formula  case  method  remark  net per-cycle Mo growth at 100 °C [atoms/nm²]  net per-cycle Mo growth at 200 °C [atoms/nm²]  net per-cycle Mo growth at 300 °C [atoms/nm²]  net per-cycle Mo growth at 400 °C [atoms/nm²]
thermal ALD of Mo on Mo(110) from MoH2Cp2, then chd  doses: 10 Pa for 2 s then 100 Pa for 10 s, with 5 s purges, chd: 1,3-cyclohexadiene  a mean-field microkinetic model on r2SCAN+rVV10//rev-vdW-DF2 (worse than guessing on published processes)  this model missed its lab check; the model has no sink for the precursor's carbon, so any that stays limits growth; no growth of Mo, with solid C favoured; that may be false, as this functional puts deposition too far uphill  0.00  0.00  0.00  0.00